Simulation summary

(101) surface of α-cristobalite SiO2 with a single-silanol density of 4.9 nm⁻², etch step (*NH)SiF(CH3)2 + HF(g) → *NH2 + SiF2(CH3)2(g) (HF breaking the last Si-N back bond), supercell cross-section 1.63 nm² by r2SCAN+rVV10 (remark: not checked against measurements) → E_ads of the reactant (negative if bound) -0.41 eV, relative energy of the separated products (separated reactants = 0) -0.60 eV, energy of the adsorbed products relative to the separated reactants -1.07 eV, desorption energy of the gas-phase product 0.48 eV
homogeneous gas reaction SiCl(CH3)3 + CH3 → Si(CH3)3 + CH3Cl (abstraction route) by transition-state theory with Eckart tunneling on ωB97M-V//ωB97X-D3(BJ) → high-pressure-limit log₁₀(reaction efficiency per collision) at 100 °C -26.9, high-pressure-limit log₁₀(reaction efficiency per collision) at 200 °C -22.0, high-pressure-limit log₁₀(reaction efficiency per collision) at 300 °C -18.8, high-pressure-limit log₁₀(reaction efficiency per collision) at 400 °C -16.5
reaction Al(CH3CH(CH2)CH3)3* → Al(CH3CH(CH2)CH3)2* + CH3CH(CH2)CH3* on Al/Ni-terminated NiAl(110) precovered with 3.0 (EtCp) per nm², cell cross-section 1.64 nm^2 by harmonic transition-state theory on optB88-vdW//rev-vdW-DF2 (remark: the same calculation in rev-vdW-DF2 missed its lab check on clean surfaces' barriers; only an estimate, as no saddle converged; may be too fast, as any rise to the separated fragments isn't counted) → base-10 logarithm of the forward reaction rate constant in s⁻¹ at 200 °C -18.2, base-10 logarithm of the forward reaction rate constant in s⁻¹ at 300 °C -13.1, base-10 logarithm of the forward reaction rate constant in s⁻¹ at 400 °C -9.5, decadic logarithm of the reactive sticking coefficient at 300 °C in the absence of blocking by the layer -21.7
corundum (aluminum oxide), interstitial platinum atom (Pt_i), charge +1, spin 1/2, about C1 symmetry, nucleus: Al with 6 O at 1.84 to 2.01 Å, 4.0 Å from the atom with the most spin by DD-PBE0 on HSE06 geometries (remark: the isotropic part lacks core polarization) → ²⁷Al isotropic hyperfine coupling constant 11.6 MHz, ²⁷Al anisotropic hyperfine constant b (A∥ = a + 2b) 1.34 MHz
V_O in a-In-Ga-Zn-O (In:Ga:Zn = 4:1:1), N = 174 atoms, sample 4 by r2SCAN + transition-state theory (remark: a learned potential made the glass; not checked against measurements; corrected for the glass's own relaxation) → log10 D0 (cm²/s), q = +2, 100–400 °C -0.8
saturated GaAs(110) with one Ga–OH bond per topmost Ga and one As–H bond per topmost As, band of the Ga-O stretch of OH bonded to Ga (6 modes per cell), supercell cross-section 1.4 nm² by GGA-PBEsol (remark: not checked against measurements) → IR intensity per cell from the dynamic dipole normal to the surface 94 km/mol
Al/P co-doped tetragonal Hf0.5Zr0.5O2 (P42/nmc) with 6.25% Al and 6.25% P on the cation sites, fully relaxed, single Hf14Zr14Al2P2O64 SQS by r2SCAN+rVV10 (remark: the tetragonal cell is distorted, and is tetragonal only on average) → V per cation 33.09 Å³
Al(dmap)(CH3)2 adsorbed on Al-terminated Ni2Al3(10-11), dmap: 1-dimethylamino-2-propoxide by detailed balance with unit sticking on r2SCAN+rVV10//rev-vdW-DF2 (remark: the same calculation in rev-vdW-DF2 missed its lab check on binding energies) → log10 of the desorption rate constant in s⁻¹ at 200 °C 1.6, log10 of the desorption rate constant in s⁻¹ at 300 °C 4.5, log10 of the desorption rate constant in s⁻¹ at 400 °C 6.5